Calculated properties

* bare CoSi2(111), ending in a Si-Co-Si trilayer, surface Si atom (bonded to 3 Co, and to N of the adsorbate; level with the adsorbate-free surface's top heavy atom) beside intact adsorbed NMe3, coverage 0.91 per nm²: PBEsol ΔSCF on r2SCAN+rVV10 geometries (remark: its lab check passed, but had no case like this) Si 2p3/2 core-level binding energy relative to EF (calibrated against one experimental peak) 99.56 eV, Si 2p3/2 core-level shift with respect to the substrate line -0.02 eV
* amorphous SiO2 surface at a coverage of 4.1 Si-CH3 groups per nm², surface Si atom (bonded to 4 O; 2.1 Å below the surface's top heavy atom; one of 2 alike): HSE06 ΔSCF on r2SCAN+rVV10 geometries (remark: its lab check passed, but had no case like this; one small patch, and a learned potential made the glass) Si 2p3/2 photoelectron peak position on a vacuum-referenced binding-energy scale calibrated with one experimental line 108.11 eV, Si 2p3/2 core-level shift with respect to the substrate line 0.01 eV
* (2×1)-reconstructed Si(100) surface with each dimer atom capped by one Cl, surface Si atom (bonded to Cl and 2 Si, and to O of the adsorbate; 1.9 Å below the adsorbate-free surface's top heavy atom) beside reacted CF3COOH (inserted into a surface Si-Si bond), areal coverage of 0.85 per square nanometer: PBEsol ΔSCF on r2SCAN+rVV10 geometries (remark: other products may be lower) Si 2p3/2 core-level binding energy (CLBE, from the surface's pre-adsorption vacuum level, aligned to one measured peak) 106.48 eV, Si 2p3/2 core-level shift with respect to the substrate line 1.47 eV
* bare β-Si3N4(0001), surface Si atom (bonded to 3 N, and to C of the adsorbate; 0.3 Å below the adsorbate-free surface's top heavy atom) beside reacted acetylacetone (enol) (split into C5H7O2 (on N and Si) and H (on N)), coverage 0.67 per nm²: PBEsol ΔSCF on r2SCAN+rVV10 geometries (remark: its lab check passed, but had no case like this; the surface is metastable, as it has a lower form; other products may be lower) Si 2p3/2 core-level binding energy (CLBE, from the surface's pre-adsorption vacuum level, aligned to one measured peak) 106.92 eV, Si 2p3/2 core-level shift with respect to the substrate line 0.20 eV
* bare Pnma-NiSi(010) (shortest cell edge along b), surface Si atom (bonded to 4 Ni and Si, and to Mo of the adsorbate; level with the adsorbate-free surface's top heavy atom) beside intact adsorbed MoCl5, areal coverage of 0.89 per square nanometer: r2SCAN ΔSCF on r2SCAN+rVV10 geometries (remark: its lab check passed, but had no case like this; the thin slab distorts; the surface is metastable, as it has a lower form; partly dissociated, with a bond stretched by over 18%; at best metastable, as a reacted form is lower) Si 2p3/2 core-level binding energy relative to EF (calibrated against one experimental peak) 99.02 eV, Si 2p3/2 core-level shift with respect to the substrate line -0.54 eV, Si 2p3/2 XPS shift due to initial-state effects, measured from the substrate's own peak -0.49 eV, final-state (screening) contribution to the Si 2p3/2 binding energy shift from the substrate line -0.05 eV